First-principles data

r2SCAN+rVV10 predicts that TlAc3O3 in C2/m has a volume of 25 Å³ per atom. r2SCAN+rVV10 gives tetragonal gallium(II) sulfide in #84 a self-trapping energy for holes of 0.06 eV and a depth of the hole polaron level of 0.37 eV. r2SCAN+U, scaled to measurement predicts that monoclinic cadmium tetrabromoaluminate in #7 has a r²SCAN+U emission energy Eem of Mn²⁺ of 2.07 eV. DFT (r2SCAN) predicts that Ba4CuZn3Si19 in R3c has an E_f of -0.2 eV/atom. B3LYP gives hexagonal C27Ca26Se9Zr in #187 a total magnetic moment per atom of 0.0 μ_B/atom. r2SCAN0 predicts that trigonal Ba7Ca16BeBr48 (barium calcium beryllium bromide) in #157 has a D_calc of 3.43 g/cm^3 and an energy relative to competing phases of 41 meV/atom. DFT (r2SCAN) predicts that rhombohedral B6O12U in #148 has a computed minimum direct energy gap of 2.28 eV. DFT (r2SCAN) predicts that tetragonal Pb8Fe2O11 (lead iron oxide) in #126 has a volume of 20 Å³ per atom. DFT (r2SCAN) predicts that trigonal RhIr2 intermetallic in #164 has a shear modulus G of 216 GPa and an elastic modulus of 536 GPa. DFT (r2SCAN) predicts that the (111) surface of TlRh2O4 in Fd-3m has a work function of 4.0 eV. DFT (r2SCAN) gives monoclinic Mg3Mn2Ti5N10 (magnesium manganese titanium nitride) in #11 a volume of 10 Å³ per atom. r2SCAN+rVV10 predicts that trigonal Al23O7 (aluminum oxide) in #156 has a volume of 13 Å³ per atom. HSEsol predicts that orthorhombic ordered In1.5Al0.5F3 in #71 has a computed band gap of 3.5 eV. DFT (r2SCAN) gives Ni10Ir5OsTe32 in C2 a total magnetic moment per atom of 0.0 μ_B/atom. r2SCAN+rVV10 predicts that CsLiPt8Cd2In13 in P4/nmm has a specific surface energy of the easiest face in its most favourable termination of 0.15 J/m² and a Φ (lowest-energy face, lowest-energy termination) of 1.64 eV. DFT (r2SCAN) gives a (10-12)-oriented surface of trigonal LuAgS2 (lutetium silver sulfide) in #156 a surface energy γ of 0.5 J/m².